Simulation summary

4H-SiC (P63mc, hexagonal), phosphorus substituting for silicon complexed with fluorine substituting for carbon (P_Si–F_C) / HSE / net spin moment at charge +3 1 μ_B / net spin moment at charge +2 0 μ_B / net spin moment at charge +1 1 μ_B / net spin moment at charge 0 0 μ_B
SrPd2P2 (I4/mmm, tetragonal), neutral phosphorus vacancy (V_P), P-rich conditions / r²SCAN / defect formation energy (no ionic relaxation) 2.28 eV / ΔM_net 0.0 μ_B
In6TeO12 (R-3, rhombohedral), antimony substituting for tellurium (Sb_Te) / r2SCAN with HSE06 band edges / zero-phonon line energy E_ZPL for capture of an electron by the defect with charge 0 1.97 eV / E_rel (e⁻ capture at q = 0) 1.03 eV / ⟨ħω⟩ (e⁻ capture, initial q = 0) 48 meV / Huang–Rhys factor (lower bound) for electron capture in the 0 charge state 21.4 / classical barrier for nonradiative electron capture in the 0 charge state 0.21 eV / Eem (radiative e⁻ capture, initial charge 0) 0.94 eV
β-GaS, bromine substituting for sulfur (Br_S) / r2SCAN+rVV10 with HSE06 band edges / (0/+1) defect level above the top of the valence band 1.68 eV / donor ionization energy (0/+1) 0.65 eV / acceptor ionization energy (-1/0) 1.93 eV / (-1/0) defect level below the bottom of the conduction band 0.40 eV
BAs (F-43m), Mo migration by the interstitial mechanism, zinc-blende, charge +1, unpaired electrons: 1 / HSE (remark: If the spin changes on the way, to 3 unpaired electrons, the barrier in r2SCAN could be as low as 3.10 eV; If the spin changes on the way, to 3 unpaired electrons, the barrier in HSE06 could be as low as 3.05 eV) / three-dimensional migration energy 3.38 eV
chalcopyrite MgSnP2, magnesium-on-tin antisite (Mg_Sn) / HSE (remark: further charges may be stable) / (-2/-1) defect level above the top of the valence band 0.62 eV / (-2/-1) defect level below the bottom of the conduction band 1.47 eV
Nd(ClO4)3 (P63/m, hexagonal), (11-20) facet, outermost layer O, subsurface 2 O, half a plane of Cl2O2, 2 O, Cl, 2 O and Cl, from the bulk band edges / r²SCAN (remark: 4f levels left out) / ionization energy 9.30 eV
Cu2Nb8O21 (C2/m), neutral Cu vacancy, Cu-rich / r²SCAN / E_form -0.74 eV
SnTaO3 (C2, monoclinic), nitrogen substituting for oxygen (N_O), 4c position, (x, y, z) = (0.14, 0.03, 0.33) / r2SCAN with HSE06 band edges / (0/+1) defect level above the top of the valence band 0.06 eV / donor ionization energy (0/+1) 0.00 eV
2H-AlN, titanium substituting for aluminum (Ti_Al) / r²SCAN / (0/+1) defect level above the top of the valence band 3.25 eV / acceptor ionization energy (-1/0) 4.40 eV
Ba3P2Se8 (P21/c, monoclinic), lithium interstitial (Li_i), at the defect's most favorable μ limit / r2SCAN+rVV10 with HSE06 band edges (remark: further charges may be stable) / defect formation energy at the valence band maximum (q = +1) -0.58 eV
CaTiTeO6 (P312, trigonal), oxygen vacancy (V_O) / r2SCAN with HSE06 band edges (remark: further charges may be stable) / zero-phonon line energy E_ZPL for capture of an electron by the defect with charge +1 2.20 eV / E_rel (e⁻ capture at q = +1) 1.22 eV / ⟨ħω⟩ (e⁻ capture, initial q = +1) 59 meV / Huang–Rhys factor (lower bound) for electron capture in the +1 charge state 20.6 / classical barrier for nonradiative electron capture in the +1 charge state 0.20 eV / Eem (radiative e⁻ capture, initial charge +1) 0.98 eV